Simulation summary

When an O atom (bonded to 2 Ga and 1 Zn; to 2 Ga and 2 Zn without the defect; 3.65 Å from the defect) at an O vacancy holding two H (charge +2; as one H on metal and a hydroxyl; the missing O was bonded to 3 Ga; nearest metals Ga at 1.6 Å, Ga at 2.1 Å, Ga at 2.7 Å, Ga at 2.9 Å and In at 3.4 Å) in amorphous InGaZnO4 generated with a cooling rate of 3 K/ps is calculated with DFT (r2SCAN) (remark: not checked against measurements; a learned potential made the glass; includes a lasting rearrangement of the glass; without the cell's charged background, about 0.2 eV higher per unit of positive charge; with the core hole its sign may differ), the initial-state O 1s core-level binding energy shift relative to the O average in the defect-free film is 0.51 eV and the initial-state O 1s core-level binding energy shift relative to the same atom in the defect-free structure is -0.21 eV.